Simulation summary

| formula | space group | functional | remark | ΔH<sub>mix</sub> relative to W<sub>2</sub>SnS<sub>5</sub>Te (Cm) and W<sub>2</sub>SnSe<sub>5</sub>Te (Cm) [meV atom⁻¹] |
|---|---|---|---|---|
| W<sub>2</sub>SnSe<sub>4</sub>STe | Cm, no. 8 | r2SCAN+rVV10 | doubtful: the cell and its end members may not have kept one structure | -8.196 |